Al,Cl-codoped t-Hf$_{0.5}$Zr$_{0.5}$O$_2$ (P42/nmc) with 6.25% Al on the cation sublattice and 3.12% Cl on the anion sublattice, fully relaxed, single Hf$_{15}$Zr$_{15}$Al$_2$O$_{62}$Cl$_2$ SQS by r2SCAN+rVV10 (remark: not checked against measurements) → smallest of the three pseudocubic lattice parameters 5.087 Å, middle pseudocubic lattice parameter 5.091 Å, longest edge of the pseudocubic cell 5.244 Å
exchange reaction SiH$_2$I$_2$(g) + SiCl$_4$(g) → SiHClI$_2$(g) + SiHCl$_3$(g) by PW6B95-D3(BJ)//ωB97X-D3(BJ) (remark: not checked against measurements) → enthalpy barrier at 298 K with respect to the free reactants on the singlet potential energy surface 162.3 kJ mol⁻¹